La4Pt2CuAg5 [No. 42] | HISS (remark: doubtful: the cell and its end members may not have kept one structure) | ΔE_mix vs. Pmm2 La2PtCu3 and Pmm2 La2PtAg3: 15.61 meV/atom